Q: What does G0W0 with spin-orbit coupling give for monoclinic S3 Sn1 Tl2 in C2/m?
A: The calculated band gap is 1.6 eV.
When S3 Sn1 Tl2 (C2/m) is measured, the band gap is 1.44 eV (monoclinic).